DFT results

With LAK ΔSCF on r²SCAN geometries, we obtain for an O atom (neighbours Ga at 1.98 Å (which has 6 O), In at 2.10 Å (6 O), In at 2.14 Å (6 O)) in amorphous indium gallium oxide with an atomic In:Ga ratio of 2:1 (quenched structure 2, no defects) (remark: not checked against measurements; a learned potential made the glass) an O 1s XPS binding energy shift vs. the mean over O atoms in the defect-free film of -0.60 eV.
With transition-state theory on rev-vdW-DF2//r²SCAN+rVV10, we obtain for the ligand transfer F* + HCl → Cl* + HF, which hands Cl to a top Si atom (originally bonded to 3 O and 1 F) on α-cristobalite SiO2(101) with 4.9 F atoms per nm² (lateral cell area of 1.63 nm²) (remark: r2SCAN+rVV10 missed its lab check on barriers) a log10 of the rate per vacant site in s⁻¹ for barrier crossing from the gas phase, 1 Torr and 150 °C of -15.3, a log10 of the rate per vacant site in s⁻¹ for barrier crossing from the gas phase, 1 Torr and 250 °C of -11.9, a log10 of the rate per vacant site in s⁻¹ for barrier crossing from the gas phase, 1 Torr and 350 °C of -9.5, a log10 of the rate constant (s⁻¹) from the adsorbed state at 150 °C of -8.4 and a log10 of the rate constant (s⁻¹) from the adsorbed state at 250 °C of -4.8.
With r²SCAN+rVV10, we obtain for the reaction OH* + aniline → NHPh* + H2O on GaN(0001) surface terminated by OH on three quarters of the top Ga and by H2O on the remaining quarter (lateral cell area: 1.05 nm²) (remark: other bonds change too; the polar slab has an unscreened field; the slab has a lower form) a H–O separation at the saddle point for the bond that forms of 1.17 Å, a Ga–N separation at the saddle point for the bond that forms of 2.00 Å, a N–H separation at the saddle point for the bond that breaks of 1.28 Å, a Ga–O separation at the saddle point for the bond that breaks of 2.82 Å, a minimum possible magnitude of the transition state's imaginary frequency of 431 cm-1 and a ZPE contribution to the energy of the transition state measured from the separated reactants of 0.01 eV.
Calculations on the reaction SiH2Cl* + H* → SiH2* + HCl(g) (elimination from an adsorbed fragment; the group's Cl leaves with the other site's H) at two neighbouring atoms of a step's edge (Si-SiH2Cl and Si-H) on otherwise H-terminated Si(001)-(2×1) with nonrebonded SB steps (4.73 nm² slab cell) with r²SCAN+rVV10 (remark: not checked against measurements; a lower path may exist; the path's product lies well above the lowest) yield a reverse barrier from the adsorbed products of 0.03 eV and an overall energy barrier including desorption (largest rise from any state to a later one) of 3.33 eV.
Calculations on gas-phase elimination of an atomic iodine anion from AlHI⁻ to leave AlH with ωB97M-V//ωB97X-D3(BJ) (remark: not checked against measurements) yield a ΔE_diss(0 K) of 1.01 eV.
Calculations on a free pair of neutral beryllium and rhodium atoms (lowest-energy state found, classical scattering from the repulsive branch, as a function of c.m. collision energy) with scalar-relativistic PBE0 (remark: not checked against measurements) yield a σ_MT(E = 100 eV) of 2.13 Å², a σ_MT(E = 300 eV) of 1.19 Å², a σ_MT(E = 1000 eV) of 0.537 Å² and a σ_MT(E = 3000 eV) of 0.226 Å².
With r2SCAN meta-GGA, we obtain for Sr-substituted Pbca HfO2 (antipolar orthorhombic), Sr/(all cations) = 9.38%, compensating O vacancy site fraction = 4.69% (stress-free, Hf29Sr3O61 SQS supercell, one configuration) (remark: not checked against measurements) a pseudocubic lattice parameter, shortest axis of 5.044 Å, an intermediate edge length of the pseudocubic cell of 5.151 Å and a longest pseudocubic lattice parameter of 5.270 Å.
With HISS, we obtain for the molecular O2 interstitial defect in amorphous InZnO (In/Zn = 1/3) (at a site beside a void where it rests at charge 0 as a triplet O2 molecule, with O bonded to Zn at 2.36 Å, and O bonded to Zn at 2.31 Å) (remark: a learned potential made the glass; not checked against measurements, and a related check on crystals missed; one site in one model; includes a lasting rearrangement of the glass) an effective correlation energy U of 0.55 eV.
With HSE06 (partly with r²SCAN force constants) + T-matrix and Boltzmann transport, we obtain for hydrogen replacing oxygen (H_O) in GaInO4Zn [R3m] (1 × 10²⁰ cm⁻³ defects of charge +1 on oxygen sites surrounded by 1 Ga and 3 Zn, ordered structural model, at 300 K within the RTA, phonon scattering by carriers ignored) (remark: the same calculation in r2SCAN missed its lab check on dopants that give free carriers; the defect's scattering is probably a little low; the real, disordered material conducts heat much less well) a phonon frequency at 50% cumulative lattice thermal conductivity of 1.5 THz and a phonon mean free path at 50% cumulative thermal conductivity of 250 nm.
Calculations on the reaction Ru(chd)(CO)3 → C9H7O3Ru* + H* (by C-H scission; Ru(chd)(CO)3 = tricarbonyl(1,3-cyclohexadiene)ruthenium) on Cu2O(100) with 5.6 bridging OH per nm² (a model of copper's native oxide) (1.43 nm² cell, gas at 10 Pa) with transition-state theory on rev-vdW-DF2//r²SCAN+rVV10 (remark: this method missed its lab check on sticking probabilities; a lower path may exist; with estimated vibrations) yield a common logarithm of the forward reaction rate coefficient (per second, from the adsorbed state) at 250 °C of -5.5.
With r²SCAN+rVV10//rev-vdW-DF2, we obtain for the reaction CHCHC(CCH)CHC* → CHCC(CH)CHC* + CH* on Ru(10-15) (remark: the same calculation in rev-vdW-DF2 missed its lab check) an activation energy (E_a) relative to the adsorbed reactant state of 1.19 eV.
With LDA on r²SCAN+rVV10 geometries, we obtain for the 4-cation-layer rutile (P42/mnm) TiO2(110) slab in vacuum (ε_xx = ε_yy = -2%, clean slab) (remark: not checked against measurements) a specific surface energy (mean of both faces, relative to the equally strained crystal) of 0.72 J m⁻² and a vacuum-level difference ΔE_vac between the two sides (absolute value) of 0.00 eV.
Calculations on tetrakis(dimethylamido)molybdenum adsorbed on a full inhibitor layer of acetic acid (bound by AcOH + NH2* → C2H3O2* + NH3; 4.3 per nm²) on amorphous Si3N4 with 4.3 NH2 and 4.3 NH per nm² (1.16 nm² cell) with optB88-vdW//r²SCAN+rVV10 (remark: not checked against measurements; one patch of a glass that a learned potential made; the slab has a lower form) yield an adsorption energy for molecular (undissociated) adsorption, negative if favourable of -0.94 eV.
Calculations on an adlayer of atomic Ti on N/Ti-terminated TiN(100) (1.07 nm² cell) with RPBE//rev-vdW-DF2 (remark: not checked against measurements; the program warned about an electronic state) yield a ΔE_f per adsorbate at 14.9 nm^-2 vs. Ti(s), mean of 0.31 eV.
With r²SCAN+rVV10 on r²SCAN geometries, we obtain for an extra Al atom in hydrogenated amorphous silicon carbonitride (SiCN:H) with 39% H (charge +2, Fermi level at mid-gap, mean over cells' lowest sites) (remark: not checked against measurements; the glass is a bond-switching model; charge or spin leaves the guest in some cells; the glass settled further in some cells) a solution energy with bulk aluminum as the reference state of 2.72 eV and a solution energy relative to a free Al atom of -1.01 eV.
With rev-vdW-DF2, we obtain for the elementary step SiCl3N(CH3)2* → SiCl2N(CH3)2* + Cl* on the Si-terminated (011) surface of PtSi (axes b < a < c) (remark: this method missed its lab check) an activation energy (E_a) relative to the adsorbed reactant state of 0.55 eV and a transition-state level on the energy profile, with the gas-phase reactant as zero of -0.35 eV.